First-principles data

The band of the Mo-O stretch of O bonded to Mo (one mode per cell) at the reacting site before the step O-H* + O-MoOCl3* → (O)2MoOCl2* + HCl (earlier: MoOCl4 binds at O-H and loses Cl as HCl) on a-SiO2 surface at a coverage of 4.1 OH/nm² (1.5 nm² per periodic cell) was studied in rev-vdW-DF2 (remark: such values missed their lab check in r2SCAN+rVV10; one small patch, and a learned potential made the glass), where its harmonic frequency equals 1014 cm-1.